{"compound": "TiV2O4", "space_group": "C2/m", "system": "temperature: 300", "method": "Boltzmann equation in PET-OMat, on a structure that the potential relaxed and DFT didn't", "mean width of the phonons, as a share of their frequency, at 300 K by the Boltzmann equation in a learned potential [%]": 2.45, "share of the lattice thermal conductivity that is tunnelling between modes at 300 K by the Boltzmann equation in a learned potential [%]": 3.22, "share of the heat-carrying phonons' scattering that is by four-phonon collisions at 300 K by the Boltzmann equation in a learned potential [%]": 8.5, "free path beyond which half of the heat is carried at 300 K by the Boltzmann equation in a learned potential [nm]": 22.3}
{"compound": "AgIn2AsSe2", "space_group": "I-4m2", "system": "temperature: 300", "method": "Boltzmann equation in PET-MAD, on a structure that the potential relaxed and DFT didn't", "mean width of the phonons, as a share of their frequency, at 300 K by the Boltzmann equation in a learned potential [%]": 4.21, "share of the lattice thermal conductivity that is tunnelling between modes at 300 K by the Boltzmann equation in a learned potential [%]": 6.98, "share of the heat-carrying phonons' scattering that is by four-phonon collisions at 300 K by the Boltzmann equation in a learned potential [%]": 33.8, "free path beyond which half of the heat is carried at 300 K by the Boltzmann equation in a learned potential [nm]": 10.1}